DFT results

Q: What does PBEsol+DMFT give for rhombohedral VPt2Al4 (R-3m) (remark: not the ground state)?
A: The largest lasting moment of a d shell in the paramagnet is 2.500 μB and the largest instantaneous moment of a d shell is 2.915 μB.

Q: What does PBEsol+DMFT give for rhombohedral C4Cl3CoO4Sn (R3)?
A: The largest lasting moment of a d shell in the paramagnet is 0.033 μB and the largest instantaneous moment of a d shell is 1.278 μB.

Q: What does PBEsol+DMFT give for cubic Ru3GaC (Pm-3m)?
A: The largest lasting moment of a d shell in the paramagnet is 0.206 μB, the largest instantaneous moment of a d shell is 1.553 μB and the mass enhancement of the quasiparticles is 1.305.

Task: estimate the PBEsol+DMFT result for tetragonal VHfTaO6 (P42nm).
Answer: largest lasting moment of a d shell in the paramagnet 1.948 μB and largest instantaneous moment of a d shell 2.144 μB

Q: What does PBEsol+DMFT give for tetragonal Cr7Al (I4/mmm)?
A: The largest lasting moment of a d shell in the paramagnet is 0.267 μB, the largest instantaneous moment of a d shell is 1.998 μB and the mass enhancement of the quasiparticles is 1.299.

Task: estimate the PBEsol+DMFT result for trigonal Ru5Ni2Si2Ge2 (P3m1).
Answer: largest lasting moment of a d shell in the paramagnet 0.201 μB, largest instantaneous moment of a d shell 1.480 μB and mass enhancement of the quasiparticles 1.329

Q: What does PBEsol+DMFT give for C12H12Cl4N2Ni (P-1)?
A: The largest lasting moment of a d shell in the paramagnet is 1.518 μB and the largest instantaneous moment of a d shell is 1.612 μB.

Task: estimate the PBEsol+DMFT result for tetragonal Cu3Ir4 (I4/mmm).
Answer: largest lasting moment of a d shell in the paramagnet 0.011 μB, largest instantaneous moment of a d shell 0.390 μB and mass enhancement of the quasiparticles 1.001